Compound; Symmetry; Theory; Result
Bi2Ni(TeO6)(SeO4)2; #163; HSE06; theoretical fundamental gap including spin–orbit effects 1.71 eV
CaAlSnN3; #26; HSE06; "theoretical fundamental gap including spin–orbit effects 2.60 eV; energy relative to competing phases 35 meV per atom"
PbAu8O3(SeO3)7; #1; HSE06; theoretical fundamental gap including spin–orbit effects 0.91 eV
K23Tl(CN2)12; Cm; HSE06; theoretical fundamental gap including spin–orbit effects 3.80 eV
Mg8Cd8Zn16GeTe31; #8; HSEsol; "theoretical fundamental gap including spin–orbit effects 1.33 eV; calculated density 5.28 g/cm³; energy relative to competing phases 50 meV per atom"
CsK3Ba8O10; P-3m1; HSE06; theoretical fundamental gap including spin–orbit effects 2.04 eV
Ga8Ti8O27S; #1; HSE06; "theoretical fundamental gap including spin–orbit effects 3.91 eV; calculated density 4.11 g/cm³; energy relative to competing phases 103 meV per atom"
Ba32Y15CuO48F16; Cm; HSE06; theoretical fundamental gap including spin–orbit effects 1.98 eV
Ga12SbAs2P9; #23; HSE06; theoretical fundamental gap including spin–orbit effects 1.86 eV
Cu4Hf7S16; R-3m; HSE06; theoretical fundamental gap including spin–orbit effects 0.92 eV
Lu8Hf3Se18; C2/m; HSE06; theoretical fundamental gap including spin–orbit effects 1.59 eV
Ni2TiRe2TeO14; P-31c; r²SCAN+U+rVV10; theoretical fundamental gap including spin–orbit effects 2.76 eV
Ga7SiCN7; #160; HSE06; theoretical fundamental gap including spin–orbit effects 2.22 eV
LiScU2O4Cl8; #12; HSE06; theoretical fundamental gap including spin–orbit effects 3.24 eV
Ba9Zr8TeO27; #8; HSE06; theoretical fundamental gap including spin–orbit effects 2.58 eV
Ba24Mo7SeO48; #2; r²SCANh; "theoretical fundamental gap including spin–orbit effects 3.43 eV; calculated density 6.01 g/cm³; energy relative to competing phases 24 meV per atom"
NaLi5Ga7AlSb2Te12; #1; HSE06; theoretical fundamental gap including spin–orbit effects 1.73 eV
K12Ti11WS30; #1; r²SCANh; "theoretical fundamental gap including spin–orbit effects 1.13 eV; calculated density 2.72 g/cm³; energy relative to competing phases 50 meV per atom"
Mg11PtW12O48; #3; r²SCANh; "theoretical fundamental gap including spin–orbit effects 1.56 eV; calculated density 7.26 g/cm³; energy relative to competing phases 26 meV per atom"
Ba18AgN6F17; #1; r²SCANh; "theoretical fundamental gap including spin–orbit effects 1.88 eV; calculated density 5.12 g/cm³; energy relative to competing phases 63 meV per atom"
Mg11InSe8S4; #1; HSEsol; theoretical fundamental gap including spin–orbit effects 1.24 eV
Tl2Ca11Co3(SeO3)16; #5; r²SCAN+U; theoretical fundamental gap including spin–orbit effects 1.16 eV
Rb2Na4MgSc4HfO12; #51; HSE06; "theoretical fundamental gap including spin–orbit effects 5.31 eV; calculated density 4.60 g/cm³; energy relative to competing phases 46 meV per atom"
Sr11Pb4Ti10O35; I4; HSE06; theoretical fundamental gap including spin–orbit effects 2.91 eV
Cu4Mg3MoO8; #166; HSE06; "theoretical fundamental gap including spin–orbit effects 1.12 eV; calculated density 4.91 g/cm³; energy relative to competing phases 82 meV per atom"
Ba6NiGe14Si9O54; #143; HSE06; theoretical fundamental gap including spin–orbit effects 3.24 eV
Cu6Cd6Al5GeS18; #6; HSEsol; "theoretical fundamental gap including spin–orbit effects 0.71 eV; calculated density 4.19 g/cm³; energy relative to competing phases 51 meV per atom"
Sr3PbGa2Ta2O12; R-3; HSE06; theoretical fundamental gap including spin–orbit effects 4.93 eV
CuZn10InS12; #157; r²SCANh; "theoretical fundamental gap including spin–orbit effects 1.51 eV; calculated density 4.22 g/cm³; energy relative to competing phases 29 meV per atom"
Cu7InAl6O14; #176; HSE06; theoretical fundamental gap including spin–orbit effects 3.16 eV
Gd8Si4O19; #1; HSE06; theoretical fundamental gap including spin–orbit effects 3.64 eV
Tl4Sr8PdUNb10O40; #83; r²SCANh; "theoretical fundamental gap including spin–orbit effects 2.10 eV; calculated density 6.08 g/cm³; energy relative to competing phases 37 meV per atom"